Simulation summary

At the LAK on r2SCAN geometries level, an O atom (bonded to 3 Ga at 1.82 to 1.95 Å) (the higher in coupling of 2 such) in amorphous-phase Ga₂O₃ (quenched structure 8, no defects) (remark: such values missed their lab check; a learned potential made the glass) shows a C_Q (e²qQ/h) of ¹⁷O of 5.16 MHz.